* demicheleite-(Cl) (BiSCl), window: 150 450: r²SCAN+rVV10 frequency of the most intense Raman mode in the 150–450 cm⁻¹ range 289 cm-1, differential Raman cross-section per unit volume of the most intense peak between 150 and 450 cm⁻¹ 2461.8 10⁻⁹ per cm and steradian, Raman efficiency summed over all non-longitudinal modes between 150 and 450 cm⁻¹ 5607.2 10⁻⁹ per cm and steradian, area fraction of the most intense Raman band in the 150–450 cm⁻¹ range among all bands above 50 cm⁻¹ (excluding longitudinal modes) 28 %, highest zone-centre vibrational wavenumber neglecting the longitudinal-optical shift 304 cm-1